DFT results

Within DFT (PBEsol), Al$_9$Co$_2$Sr (P6/mmm) is found to have a phonon resistivity ρ$_{ph}$ perpendicular to c at T = 300 K of 17.07 micro-ohm cm, a phonon resistivity ρ$_{ph}$ parallel to c at T = 300 K of 8.751 micro-ohm cm, a λ$_{ep}$ of 0.128 and an electronic MFP λ$_e$ (T = 300 K) of 25.86 nm. Within r2SCAN meta-GGA, Mo$_4$W$_3$Ta (Pmmm) (-1.5% (100) biaxial strain) (remark: without LO-TO splitting) is found to have a top zone-centre optical mode of 285 cm^-1. Mg$_3$Se$_2$Te (I$\bar{4}$m2) was studied in DFT (PBEsol) (remark: doubtful), where its average κ$_L$ at 300 K equals 8.132 W/(m·K) and its lattice thermal conductivity (κ$_{xx}$ + κ$_{yy}$ + κ$_{zz}$)/3 at 300 K with one isotope per element equals 8.488 W/(m·K). WSc$_5$YO$_{12}$ (P1) (-1% (001) biaxial strain) was studied in DFT (PBEsol), where its V/N equals 11.4 Å3/atom. Ti2Cu (I4/mmm) was studied in MACE-MPA-0 (machine-learned potential) (remark: without LO-TO splitting), where its top zone-centre optical mode equals 284 cm^-1. Within HISS, CsCl-type AlNi is found to have a calculated VBM–CBM gap of 0.00 eV. Experiment gives it a band gap of 0 eV (CsCl structure, metallic, no gap). Within r2SCAN meta-GGA, ScIn (P4/mmm) is found to have a V/N of 22.3 Å3/atom. VRhCo4 (F-43m) was studied in r2SCAN+rVV10 (remark: doubtful), where its V/N equals 11.8 Å3/atom. ZnMg$_3$O$_4$ (P4/mmm) (uniaxially strained by -3% along [100]) was studied in DFT (PBEsol), where its calculated VBM–CBM gap equals 2.56 eV. Li2HgSiSe2Te2 (Fmm2) was studied in r2SCAN meta-GGA (remark: doubtful), where its electron effective mass equals 0.20 m0. Within HSE06 hybrid DFT, AgPt$_2$Zr (I4/mmm) is found to have a bulk elastic modulus of 196 GPa. Al2GaSbAs2 (P1) was studied in DFT (PBEsol) (remark: doubtful), where its mean high-frequency relative permittivity equals 11.84 and its long-wavelength index of refraction (isotropic average) equals 3.441.